RPBE//rev-vdW-DF2 predicts that SiCl2SiCl3* dissociation to SiCl3* + SiCl2* on NbSi2(10-12)-Si (remark: not checked against measurements) has a reaction energy relative to isolated adsorbed species, without coadsorbate interactions of -0.23 eV.
RPBE//rev-vdW-DF2 predicts that SiHF3* → SiF3* + H* on Ru/Si-terminated RuSi(110) with the CsCl structure (remark: not checked against measurements; a pose with a barely broken bond is lower) has a reaction energy relative to isolated adsorbed species, without coadsorbate interactions of -0.64 eV.
rev-vdW-DF2 gives the decomposition of surface-bound HCO to surface-bound CH and oxygen adatom on Cu(111) (remark: not checked against measurements) a reaction energy relative to isolated adsorbed species, without coadsorbate interactions of 0.60 eV.
r²SCAN+rVV10//rev-vdW-DF2 predicts that the reaction Al(CH3CH(CH2)CH3)3I* + TaI4* → Al(CH3CH(CH2)CH3)2I* + Ta(CH3CH(CH2)CH3)I4* on Al-terminated Al3Ta(110) (remark: this method puts whole depositions too far uphill) has a reaction energy relative to isolated adsorbed species, without coadsorbate interactions of 0.60 eV.
optB88-vdW//rev-vdW-DF2 gives the reaction SiH4* + Cl* → SiH3* + HCl* on Si-terminated C54-TiSi2(111) precovered with 10.3 Cl per nm² (1.36 nm² cell) (remark: not checked against measurements; the surface itself rearranges; the layer rearranges into a lower form than its reference; an adsorbed state may be short-lived; the layer has a lower arrangement that the search missed; may include a further rebuilding of the surface) a reaction energy relative to isolated adsorbed species, without coadsorbate interactions of 0.94 eV.
optB88-vdW//r²SCAN+rVV10 predicts that the reaction O-H* + Ti(NMe2)4 → O-Ti(NMe2)3* + HNMe2 (Ti(NMe2)4 = tetrakis(dimethylamido)titanium) at a full inhibitor layer of butanethiol (bound by BuSH + OH* → C4H9S* + H2O; 2.7 per nm²) on non-crystalline TiO2 with 4.1 surface OH groups per square nanometer (1.46 nm² cell) (remark: not checked against measurements; a surface atom is drawn up, over an unknown barrier; one patch of a glass that a learned potential made) has a ΔEr for forming the adsorbed products from the non-interacting reactants of -1.63 eV.
RPBE//rev-vdW-DF2 predicts that the dissociation of BH2N(C(CH3)(NCH3))(CH3)* into Me-amd* and BH2* on Ir(111) (Me-amd: N,N'-dimethylacetamidinate) (remark: not checked against measurements; a bond is so stretched that an adsorbate may be little more than its pieces) has a reaction energy relative to isolated adsorbed species, without coadsorbate interactions of -0.16 eV.
RPBE//rev-vdW-DF2 predicts that Ti(C2H4)I3* dissociation to TiI3* + C2H4* on Al3Ti(110)-Al (remark: this method puts whole depositions too far uphill) has a reaction energy relative to isolated adsorbed species, without coadsorbate interactions of 0.18 eV.
r²SCAN+rVV10 predicts that the ligand transfer F* + Hacac → acac* + HF, which hands acac to a top La atom (originally bonded to 9 F) on LaF3 surface with (0001) orientation (1.33 nm² cell) (remark: not checked against measurements; other bonds change too; the product has a lower form) has a reaction energy ΔE = E(separated products) − E(separated reactants) of 0.42 eV and a reaction energy of the product desorption step of 0.85 eV.
r²SCAN+rVV10//rev-vdW-DF2 predicts that the reaction Ni(EtCp)* → Ni* + (EtCp)* on Ni(111) (remark: this method puts whole depositions too far uphill) has a reaction energy relative to isolated adsorbed species, without coadsorbate interactions of 0.35 eV.
optB88-vdW//rev-vdW-DF2 gives the elementary step *Al(CH3)3 + *MoO2F2 → *Al(CH3)3F + *MoO2F on the Mo(110) surface (remark: this method puts whole depositions too far uphill) a reaction energy relative to isolated adsorbed species, without coadsorbate interactions of -0.16 eV.
RPBE//rev-vdW-DF2 gives the step Al(acac)_ad → Al_ad + acac_ad on the Co(0001) slab (acac: acetylacetonate) (remark: this method puts whole depositions too far uphill) a reaction energy relative to isolated adsorbed species, without coadsorbate interactions of 2.49 eV.
r²SCAN+rVV10 gives the reaction Ru(C6H6)(chd) → Ru(C6H6)* + chd (with further changes of bonds; Ru(C6H6)(chd) = (benzene)(1,3-cyclohexadiene)ruthenium) on methylated amorphous SiO2 with 2.8 Si-CH3/nm² and 1.4 OH/nm² (model of SiOCH) (1.45 nm² cell) (remark: not checked against measurements; one patch of a glass that a learned potential made; other bonds change too; the slab may have a lower form) a net reaction energy with reactants and products at infinite separation of 1.40 eV.
rev-vdW-DF2 predicts that Ti(NH3)Cl3(ad) → Ti(HCl)(NH2)Cl2(ad) on TiN(100) (N/Ti-terminated) (remark: this method puts whole depositions too far uphill) has a reaction energy relative to isolated adsorbed species, without coadsorbate interactions of 1.31 eV.
rev-vdW-DF2 predicts that the surface dissociation step Al(CH3)ClI* + * → Al(CH3)Cl* + I* on Al/Sc-terminated Al3Sc(111) (remark: this method puts whole depositions too far uphill) has a reaction energy relative to isolated adsorbed species, without coadsorbate interactions of -0.15 eV.
RPBE//rev-vdW-DF2 predicts that the reaction Ru(hfac)* → Ru* + hfac* on Ru(0001) (hfac: hexafluoroacetylacetonate) (remark: this method puts whole depositions too far uphill) has a reaction energy relative to isolated adsorbed species, without coadsorbate interactions of -0.18 eV.
HSE06-D3(BJ)//r²SCAN+rVV10 gives the reaction O-H* + (O)2Zr(C5H5)(NMe2)* → (O)3Zr(C5H5)* + HNMe2 (later ligand exchange; following O-H* + ZrCp(NMe2)3 → O-Zr(C5H5)(NMe2)2* + HNMe2 and then O-H* + O-Zr(C5H5)(NMe2)2* → (O)2Zr(C5H5)(NMe2)* + HNMe2; the grafted Zr is bonded to three O of the surface) on hydroxylated m-ZrO2(-111) with 4.5 bridging OH groups per nm² (1.33 nm² cell) (remark: not checked against measurements) a net reaction energy to the desorbed, separated products of 1.45 eV, a reaction energy to the adsorbed products, before desorption of 0.38 eV and an E_des (product) of 1.07 eV.
rev-vdW-DF2 gives the reaction Ni(tmeda)Cl2* + Al* → Ni(tmeda)Cl* + AlCl* on Al/Ni-terminated NiAl(110) (tmeda: tetramethylethylenediamine) (remark: this method puts whole depositions too far uphill) a reaction energy relative to isolated adsorbed species, without coadsorbate interactions of -2.05 eV.
optB88-vdW//rev-vdW-DF2 gives the reaction SiH3CH2CHCH2* → SiH2CH2CHCH2* + H* on Si-terminated MnP-type RhSi(011) (axes b < a < c) (remark: not checked against measurements) a reaction energy relative to isolated adsorbed species, without coadsorbate interactions of -0.96 eV.
rev-vdW-DF2 predicts that scission of surface-bound Al(CH2CHCH2)(C2H5)2 into surface-bound Al(C2H5)2 and CH2CHCH2 on the Al/Rh termination of RhAl(110) (remark: this method puts whole depositions too far uphill) has a reaction energy relative to isolated adsorbed species, without coadsorbate interactions of -0.35 eV.
rev-vdW-DF2//r²SCAN+rVV10 gives the reaction O-H* + HfCp2Me2 → O-Hf(C5H5)2Me* + CH4 (HfCp2Me2 = bis(cyclopentadienyl)dimethylhafnium) on amorphous WO3 slab with a surface OH density of 4.1 per nm², modeling the native oxide on tungsten (1.46 nm² cell) (remark: not checked against measurements; one patch of a glass that a learned potential made) a ΔEr for forming the adsorbed products from the non-interacting reactants of -2.93 eV, a net reaction energy with reactants and products at infinite separation of -2.71 eV and a byproduct desorption energy, E_des of 0.21 eV.
RPBE//rev-vdW-DF2 gives the reaction AlH(Cp)* → Al(Cp)* + H* on Al/Ir-terminated IrAl(110) (remark: this method puts whole depositions too far uphill) a reaction energy relative to isolated adsorbed species, without coadsorbate interactions of -1.06 eV.
RPBE//r²SCAN+rVV10 gives the etch step (*Si)SiF3 → *SiF + SiF2(g) (SiF2 leaving; once the site has reacted with 2 F2) on Si(111) capped by a monolayer of F, one on each topmost Si (1.15 nm² cell) (remark: not checked against measurements; an adsorbed atom starts beneath the surface) a reaction energy to the adsorbed products, before desorption of 1.15 eV.
r²SCAN+rVV10 gives the reaction Si-H + HCl → Si-Cl + H2 of one molecule with one Si-H bond in amorphous SiCN:H with a hydrogen content of 39 at.% (simulation cell Si36N22C28H54) (at one 1.5 Å bond picked for a low product, with the attacked Si bonded to 1 H, 1 N and 2 C, and the leaving H to 1 Si) (remark: this method missed its lab check on reaction energies; the glass is a bond-switching model) a ΔEr (free gas + empty glass → reacted glass + free gaseous byproduct, < 0 if favorable) of -1.23 eV.
RPBE//r²SCAN+rVV10 predicts that the reaction Sn (adatom) + Ge (top layer) → Sn (top layer) + Ge (adatom) (an adatom's exchange into the top layer) on clean Si(001)-2×1, with its top layer of Ge (2.36 nm² cell) (remark: not checked against measurements) has a reaction energy (negative = exothermic) of 0.39 eV and a reaction energy for forming the product at the most favorable site found of 0.21 eV.
r²SCAN+rVV10//rev-vdW-DF2 gives NiI* → Ni* + I* on Si-terminated NiSi2(111) (remark: this method puts whole depositions too far uphill) a reaction energy relative to isolated adsorbed species, without coadsorbate interactions of 0.02 eV.
ωB97M-V//r²SCAN+rVV10 predicts that the reaction Ru(chd)(CO)3 → Ru(chd)(CO)2* + CO (Ru(chd)(CO)3 = tricarbonyl(1,3-cyclohexadiene)ruthenium) on amorphous Ta2O5 with 4.7 OH per nm² (1.27 nm² cell) (remark: not checked against measurements; one patch of a glass that a learned potential made; the slab has a lower form) has a ΔEr for forming the adsorbed products from the non-interacting reactants of -0.01 eV, a net reaction energy with reactants and products at infinite separation of 0.15 eV and a byproduct desorption energy, E_des of 0.16 eV.
rev-vdW-DF2//r²SCAN+rVV10 gives the etch step Cl2(g) → Cl (held as an anion, near the surface but with no covalent bond to it) + Cl (on 3 Mo) (Cl2 breaking its Cl-Cl bond) on monolayer MoS2, with one top S in 16 missing (1.40 nm² cell) (remark: not checked against measurements) an E_rxn (product minus isolated reactants) of -2.42 eV.
r²SCAN+rVV10//rev-vdW-DF2 predicts that the reaction SiCH3* → CH3* + Si* on Si-terminated CoSi2(111) precovered with 16.1 Si per nm² (1.12 nm² cell) (remark: not checked against measurements) has a reaction energy relative to isolated adsorbed species, without coadsorbate interactions of -0.32 eV.
ωB97M-V//r²SCAN+rVV10 gives the reaction O-H* + (O)2Hf(NMe2)2* → (O)3Hf(NMe2)* + HNMe2 (later ligand exchange; following O-H* + Hf(NMe2)4 → O-Hf(NMe2)3* + HNMe2 and then O-H* + O-Hf(NMe2)3* → (O)2Hf(NMe2)2* + HNMe2; the grafted Hf is bonded to four O of the surface) on hydroxylated monoclinic HfO2(-111) with 2.3×10¹⁴ cm⁻² terminal and 2.3×10¹⁴ cm⁻² bridging OH groups (1.31 nm² cell) (remark: not checked against measurements; the initial surface has a lower form) a best-site reaction energy, products separated of 0.96 eV.
RPBE//rev-vdW-DF2 predicts that the dissociation of adsorbed SiH into adsorbed H and Si on the Ni-terminated δ-Ni2Si(100) surface (lattice parameters b < a < c) (remark: not checked against measurements; the surface itself rearranges) has a reaction energy relative to isolated adsorbed species, without coadsorbate interactions of -0.05 eV.
rev-vdW-DF2 predicts that the reaction MoO(NH2)Cl3* → MoO(NH)Cl3* + H* on Mo/N-terminated β-Mo2N(001) (remark: this method puts whole depositions too far uphill) has a reaction energy relative to isolated adsorbed species, without coadsorbate interactions of 0.24 eV.